When the (11-20) surface of LuCoTeSe (space group P3m1) (5.6 Å thick film) is calculated with DFT (LDA), the mean distance to the closest neighbouring atom is 2.443 Å, the distance between the top and bottom atomic planes of the slab is 4.006 Å and the separation of the closest pair of atoms is 2.238 Å. We ran HSE06@PBE on the (10-10) surface of InGaAlAs3 (space group P6_3mc) (10.6 Å thick film) and found that its calculated VBM–CBM gap is 1.46 eV. When an ultrathin sheet of WS2 (space group P6_3/mmc) (3L) is calculated with PBE+D3(BJ), the cleaving energy is 0.58 J/m2. When Zr substituting for Ta in AlTaO4 (space group I41md) (1 in 6) is calculated with DFT-PBEsol, the calculated widest DOS gap near the Fermi level EF is 2.645 eV and the calculated occupied-unoccupied gap is 0.000 eV. When ordered Si0.5Ge0.25Sn0.25 (space group Pmma) is calculated with DFT (LDA), the electronic density of states near the Fermi level (within about 0.2 eV) is 0.114 states/eV per atom. We ran DFT-PBEsol on ordered CaTe0.75Se0.25 (space group Pm-3m) and found that its polycrystalline longitudinal sound velocity is 4.265 km/s, its shear sound speed (polycrystalline) is 2.499 km/s and its elastic Debye temperature θD is 265.8 K. When AlInPAs (space group Pm) is calculated with LAK (remark: doubtful: it includes the strain energy of another functional's geometry), the E_mix (ref. In2PAs and Al2PAs, both Pm) is 21.44 meV atom⁻¹. We ran PET-OMAD-S (machine-learned potential) on Si5GeC2 (space group P-42m) (remark: doubtful: the cell and its end members may not have kept one structure) and found that its E_mix (ref. Si5Ge3 and Si5C3, both P-43m) is 126.2 meV atom⁻¹.